Calculated properties

According to HSE06 on r2SCAN geometries, a Zn atom (bonded to 4 O; 3.32 Å from the defect) at an O vacancy (charge +2; the missing O was bonded to 1 Ga and 3 Zn; nearest metals Ga at 2.1 Å, Zn at 2.4 Å, Zn at 2.4 Å, Zn at 2.6 Å and Zn at 3.3 Å) in amorphous Ga-Zn-O with Ga:Zn = 1:2 (remark: such values missed their lab check; a learned potential made the glass; includes a lasting rearrangement of the glass) has a C_Q(⁶⁷Zn) of -23.4 MHz.
According to optB88-vdW//rev-vdW-DF2, the reaction SiH3N(CH3)2* → N(CH3)2* + SiH3* on Si-terminated PtSi(011) (axes b < a < c) precovered with 3.8 N(CH3)2 per nm² (simulation cell of 1.58 nm² in the surface plane) (remark: the same calculation in rev-vdW-DF2 missed its lab check on clean surfaces' barriers; any barrier to entering the layer is left out) has an E_TS relative to the gas-phase reactant of 0.00 eV.
According to HSE06, a Si atom (bonded to 2 O at 1.76 to 1.79 Å, 1 C at 1.81 Å and 1 Si at 2.31 Å; 2.6 Å from the defect's centre; 0.8 Å into the amorphous SiO2 from the interface) at Si on C's site (charge +2; 0.3 Å into the 4H-SiC from the interface) in a stack of SiO2/4H-SiC(11-20) stack (remark: one small model of the interface; includes a wider rearrangement of the stack; atoms move off their sites) has a silicon partial atomic charge (IAO scheme, ground state) of 0.99 e.
According to r2SCAN on r2SCAN+rVV10 geometries, intact adsorbed NF3 on amorphous HfO2 with 6.7 F per nm² (coverage 0.84 per nm²) (remark: one small patch, and a learned potential made the glass; the surface is metastable, as it has a lower form; at best metastable, as a reacted form is lower) has a ΔVL on adsorption with respect to the adsorbate-free substrate of -0.15 eV.
According to ωB97X-D3(BJ), the protolytic elimination of HCl from HfCl3I + HI to form HfCl2I2 in the gas phase has an entropy of the singlet transition state relative to the separated reactants at 298 K and 1 bar of -140.4 J/(mol K) and a zero-point energy of the singlet transition state relative to the separated reactants of -2.7 kJ mol⁻¹.
According to HSE06, an interstitial H2 molecule in amorphous In-Ga-Zn oxide (In:Ga:Zn = 4:1:1) (remark: a learned potential made the glass; not checked against measurements) has a scatter (one standard deviation) among sites beside voids of the barrier for the easiest single jump of H2 to another position in charge state 0 of 0.68 eV.
According to rev-vdW-DF2, an ordered monolayer of the carboxylic acid C5H10O2 (R-COOH → RCOO* + ½ H2, R = butyl) on clean Ti(0001) (Γ = 3.85 molecules nm⁻², 2/cell) (remark: this kind of calculation missed its lab check; r2SCAN+rVV10's magnetism here may be an artefact; such changes were mostly too negative; a carboxylate has bent over, and binds through its carbon too; without spin, though the layer may be magnetic) has a work function change upon coating of -1.52 eV.
According to r2SCAN+rVV10, an isolated slab with 6 metal-atom layers built from bulk ferroelectric Pca21 Hf0.5Zr0.5O2 in the (100) orientation (P along the c axis, layer-ordered Hf/Zr with one cation species per plane, (1×2) in-plane cell, bare surfaces, 1 Mg on Hf sites and 1 O vacancy per 51 Å², dopants at the film centre) (remark: not checked against measurements; the doped film is only metastable) has a mean effective coordination number (ECoN) of Mg of 4.8, an average nearest-neighbor bond length of Mg of 2.051 Å, a mean Mg Bader charge of 1.70 e, a closest Mg-to-O-vacancy distance of 2.35 Å and an average bond vector change in regions remote from the dopants of 0.09 Å.
At the transition-state theory on PBEsol with r2SCAN+rVV10's prefactor level, a single Zr adatom on a MoTe2 monolayer (remark: the same calculation in r2SCAN+rVV10 missed its lab check on barriers; a closer site of lower spin may have been missed) shows a per-path rate constant for hopping in the lowest-barrier direction at 25 °C of 6200 s⁻¹, a per-path rate constant for hopping in the lowest-barrier direction at 100 °C of 390000 s⁻¹, a per-path rate constant for hopping in the lowest-barrier direction at 250 °C of 4.5e+07 s⁻¹ and a per-path rate constant for hopping in the lowest-barrier direction at 400 °C of 6.3e+08 s⁻¹.
At the r2SCAN+rVV10 + harmonic transition-state theory on rescaled rev-vdW-DF2 geometries and vibrations level, inward diffusion of F at the Si-terminated tetragonal MoSi2(112) surface (the most weakly bound atom of an adsorbed layer of 9.7 F atoms/nm² (8 per cell), with the others left on the surface, from its most stable site up to 2.15 Å deep to that 2.15 to 4.3 Å deep) (remark: not checked against measurements; a whole plane shifted sideways, so it may depend on the slab's size; a lower route may have been missed) shows a log₁₀ rate constant (s⁻¹) at 200 °C of -1.5, a log₁₀ rate constant (s⁻¹) at 300 °C of 1.0 and a log₁₀ rate constant (s⁻¹) at 400 °C of 2.8.
At the optB86b-vdW on r2SCAN geometries level, vacancy-assisted vanadium migration in nickel monoaluminide (No. 221) (Ni sublattice, paired with V_Ni, rich limits at the elemental references or the onset of spontaneous vacancy formation, other compounds not considered) (remark: the same calculation in r2SCAN missed its lab check; an upper bound; diffusion in real samples may be far faster) shows an activation energy for diffusion including vacancy formation in the nickel-rich limit of 3.53 eV and an activation energy for diffusion including vacancy formation in the aluminum-rich limit of 2.46 eV.
At the r2SCAN-D4/SMD//B3LYP-D4 level, the aqueous cleavage of the B-N bond of B(NH2)(OH)-NHB(NH2)2 (a cluster model of boron nitride) by water (helped by H3PO4) (3 further explicit waters, etchant at 1 mol/L, associative path) (remark: this method missed its lab check; the change with temperature is unreliable; probably overstates the barrier, as another protonated group would leave first) shows a lg(k/s⁻¹) per bond from Eyring theory at 80 °C and c(etchant) = 1 mol/L of 8.0 and a lg(k/s⁻¹) per bond from Eyring theory at 160 °C and c(etchant) = 1 mol/L of 6.8.
According to LAK, Al on Ta's site in a stack of amorphous Ta2O5 between TiN(001) electrodes with 5.2 more O per nm² (site in the amorphous Ta2O5 film with 7 O bonds, 10.0 Å from the electrode's outermost plane at interface 1, 8.6×10¹³ cm⁻²) (remark: one site in one model) has a charge state at the electrode Fermi level of -2 e, a ΔN_Bader of the electrode due to the defect (positive for electrons gained) of -0.60 and a charge state of the Al atom by Bader charge partitioning of 2.61 e.
At the HSE06 level, the Ge–N complex (Ge_Al–N_O) in alpha-aluminium oxide (No. 167) (lowest-energy structure taken separately for each charge) (remark: not checked against measurements) shows a formation energy relative to the unstrained crystal at -1.5% hydrostatic volume strain, defect charge 0 of 82 meV, a formation energy relative to the unstrained crystal at +1.5% hydrostatic volume strain, defect charge 0 of -78 meV, a strain-induced shift in formation energy under -2% in-plane biaxial strain on (001), charge state q = 0 of 200 meV, a strain-induced shift in formation energy under +2% in-plane biaxial strain on (001), charge state q = 0 of -178 meV, a ΔE_form (-1% strain, uniaxial stress ∥ [100], q = 0, most stable orientation) of 24 meV and a ΔE_form (+1% strain, uniaxial stress ∥ [100], q = 0, most stable orientation) of -42 meV.
According to LC-ωPBE-D3(BJ)/SMD//B3LYP-D4, the Si–C bond-breaking reaction of SiF3-CH2Si(OH)3 (a cluster modeling SiC or SiCO) with HF2⁻ in water (1 M etchant, 3 more waters treated explicitly, associative channel) (remark: this method missed its lab check) has a ΔG_PC relative to isolated reactants (T = 25 °C) of -124.9 kJ mol⁻¹.
At the HSE06 level, the Ca–vacancy complex (Ca_Zr–v_O) in monoclinic zirconium oxide (lowest-energy structure taken separately for each charge) (remark: not checked against measurements) shows a formation energy relative to the unstrained crystal at -1.5% hydrostatic volume strain, defect charge 0 of 92 meV, a formation energy relative to the unstrained crystal at +1.5% hydrostatic volume strain, defect charge 0 of -92 meV, a strain-induced shift in formation energy under -2% in-plane biaxial strain on (001), charge state q = 0 of 135 meV, a strain-induced shift in formation energy under +2% in-plane biaxial strain on (001), charge state q = 0 of -195 meV, a formation energy relative to the unstrained crystal at -1% strain under [100] uniaxial stress, defect charge 0 of 31 meV and a formation energy relative to the unstrained crystal at +1% strain under [100] uniaxial stress, defect charge 0 of -37 meV.
At the binary-encounter-Bethe (BEB) theory on G0W0 levels//ωB97X-D3(BJ) level, gaseous RuF3 (name: ruthenium trifluoride) (remark: not checked against measurements) shows a maximum total EI cross section of 8.69 Å² and an electron energy at which the ionization cross section peaks of 106 eV.
At the optB88-vdW//rev-vdW-DF2 level, an adlayer of Me-amd on Al/Cu-terminated θ-CuAl2(101) (1.88 nm² cell, Me-amd: N,N'-dimethylacetamidinate) (remark: not checked against measurements; the surface itself rearranges) shows an adlayer energy of formation normalized per adsorbate, 1.6 adsorbates per nm², reference gases CH4, NH3 and H2 of 2.68 eV, an adlayer energy of formation normalized per adsorbate, 3.7 adsorbates per nm², reference gases CH4, NH3 and H2 of 3.11 eV and an adlayer energy of formation normalized per adsorbate, 4.3 adsorbates per nm², reference gases CH4, NH3 and H2 of 3.34 eV.
At the r2SCAN ΔSCF on r2SCAN+rVV10 geometries level, a surface Ti atom (bonded to 5 N, and to B of the adsorbate; level with the adsorbate-free surface's top heavy atom) beside the adsorbed product of the step B2H6 → H* + B2H5* (B2H6 dissociates at its B-H bond) on clean TiN(100) slab (adsorption density 0.86 nm⁻²) (remark: its lab check passed, but had no case like this; the product may have lower forms) shows an E_B(Ti 2p3/2) − E_B(substrate Ti 2p3/2) of 0.16 eV, a Ti 2p3/2 CLS in the initial-state approximation, relative to the substrate peak of 0.07 eV and a final-state component of the Ti 2p3/2 CLS (referenced to the substrate line) of 0.09 eV.
According to HSE06 on r2SCAN geometries, an H atom (of a hydroxyl; nearest O at 0.985 and 2.30 Å; its O has In at 2.19 Å (which has 6 O), In at 2.32 Å (5 O), In at 2.41 Å (6 O); H at 1.59 Å) at two interstitial H from a split H2 (charge 0; as one H on metal and a hydroxyl; the metals nearest to either H are Zn at 1.7 Å, Zn at 2.0 Å, In at 2.5 Å, In at 2.6 Å and In at 2.6 Å) in amorphous indium gallium zinc oxide with an atomic ratio of In:Ga:Zn = 5:1:3 (remark: such values missed their lab check, which had only other elements; a learned potential made the glass) has a C_Q (e²qQ/h) of ²H of 0.241 MHz and an EFG tensor asymmetry of 0.04.
According to r2SCAN with semicore states, an O atom (bonded to 2 Ga and 1 Zn at 1.81 to 2.01 Å) in amorphous Ga-Zn-O with Ga:Zn = 5:1 (no defects, quench #5) (remark: such values missed their lab check; a learned potential made the glass) has a C_Q(¹⁷O) of 5.24 MHz.
According to transition-state theory with Eckart tunneling on ωB97M-V//ωB97X-D3(BJ), the gas-phase ligand exchange CpRu(CO)2Et + BCl3 → CpRu(CO)2Cl + BCl2CH2CH3 (remark: not checked against measurements) has a log10 of the bimolecular rate constant in cm³/(molecule·s) at 100 °C (high-pressure limit) of -20.0, a log10 of the bimolecular rate constant in cm³/(molecule·s) at 200 °C (high-pressure limit) of -19.1, a log10 of the bimolecular rate constant in cm³/(molecule·s) at 300 °C (high-pressure limit) of -18.4 and a log10 of the bimolecular rate constant in cm³/(molecule·s) at 400 °C (high-pressure limit) of -17.9.
At the detailed balance with unit sticking on r2SCAN+rVV10//rev-vdW-DF2 level, Al(N(CH3)2)2(Me-AMD) adsorbed on the Al/Rh-terminated RhAl(110) surface (Me-amd: N,N'-dimethylacetamidinate) (remark: the same calculation in rev-vdW-DF2 missed its lab check on binding energies) shows a log10 of the desorption rate constant in s⁻¹ at 300 °C of -1.6 and a log10 of the desorption rate constant in s⁻¹ at 400 °C of 2.0.
At the ωB97M(2) with measured sublimation enthalpies level, the reaction Ir(C2H4)2Cp(g) + 16/5 N2H4(g) → Ir(s) + 32/5 HCN(g) + 9/2 H2(g) + 13/5 CH4(g) (remark: the same calculation in ωB97M-V missed its lab check) shows a ΔH_298K for the reaction of 2.07 eV.
According to DD-r2SCAN, the S–H complex (S_O–H_i) in alpha-quartz silicon dioxide (No. 154) (total magnetization (μB): 1 for q = +2, 0 for q = +1, metastable minimum for q = +1) (remark: the same atoms are lower as another defect; the pair isn't bound at some charges) has a ΔQ (+2/+1) of 2.94 amu^½ Å and a ΔR_max between charge states +2 and +1 of 0.23 Å.
According to PW6B95-D3(BJ)//ωB97X-D3(BJ), the gas-phase reaction Hf(CH3)2Cp2 + Si(OH)3(Si(OH)3) → Hf(Si(OH)3)(CH3)2Cp + Si(OH)3(cyclo[CHCHCHCHCH]) (second reactant: a molecular model of an oxygen vacancy, which is an Si-Si bond; surface modeled: silica) (remark: not checked against measurements; the new group bends back onto the metal, which a surface may not allow) has an enthalpy of reaction at 298 K of 165.6 kJ mol⁻¹.
According to r2SCAN with half a core hole, an O atom (of a hydroxyl; neighbours Zn at 2.01 Å (which has 4 O), Zn at 2.01 Å (5 O), Zn at 2.04 Å (4 O); H at 0.971 Å; 0.97 Å from the defect) at interstitial H (charge +1; as a hydroxyl; nearest metals Zn at 2.2 Å, Zn at 2.3 Å, Zn at 2.5 Å, Zn at 2.7 Å and Zn at 2.7 Å) in amorphous In-Zn-O with In:Zn = 1:3 (remark: such values missed their lab check; a learned potential made the glass) has an O K-edge XAS onset shift vs. the same atom in the defect-free structure of 2.08 eV and a defect-induced shift of the same atom's O K-edge absorption centroid of 1.16 eV.
At the rev-vdW-DF2//r2SCAN+rVV10 level, the reaction H* → H(g) (desorption of a radical) at a surface Ga atom on otherwise uncovered (110) surface of GaP (adjacent to a bare phosphorus site, in-plane cell area 1.25 nm²) (remark: not checked against measurements) shows a desorption reaction energy of 1.60 eV.
At the r2SCAN+rVV10//rev-vdW-DF2 level, the reaction CH3OH* → CH3O* + H* on Ru(10-15) precovered with 8.9 O per nm² (1.35 nm² cell) (remark: not checked against measurements; the layer rearranges into a higher form than its reference, and a lower one may exist; the search may have missed a lower arrangement of the layer) shows a reaction energy with each species adsorbed separately of 0.31 eV.
According to r2SCAN on HSE06 geometries, the Al–Zr complex (Al_La–Zr_La) in hexagonal lanthanum(III) oxide (No. 164) (charge 0, spin 1/2, about Cs symmetry, nucleus: La with 7 O at 2.39 to 2.74 Å, 3.54 Å from the atom with the most spin, mean of 2 alike) (remark: this charge is never the stable one) has a spin density integrated over the atom's Voronoi cell of 0.047 electrons.
At the RPBE on rescaled r2SCAN geometries level, the Mg_Mo + O_i defect complex in molybdenum (No. 229) (separated by 2.20 Å, 4 host atoms adjacent to both, 5 Mo around O, 108-site supercell) (remark: not checked against measurements; the interaction reaches far, so further shells and periodic images may matter) shows an E_b (positive if bound) of 0.739 eV.
At the r2SCAN level, an O atom (bonded to 2 Ga and 1 Zn; to 3 Ga without the defect; 3.37 Å from the defect) at an O vacancy (charge +2; the missing O was bonded to 1 Ga and 2 Zn; nearest metals Zn at 2.5 Å, Zn at 2.5 Å, Ga at 2.8 Å, Ga at 3.1 Å and Ga at 3.4 Å) in amorphous Ga-Zn oxide (Ga:Zn = 1:1) (remark: not checked against measurements; a learned potential made the glass; includes a lasting rearrangement of the glass; without the cell's charged background, about 0.2 eV higher per unit of positive charge; with the core hole its sign may differ) shows a ΔE_B(O 1s, initial state) with respect to the pristine-film O average of 0.44 eV and an O 1s BE shift (initial state only, same atom, defective minus pristine) of 0.12 eV.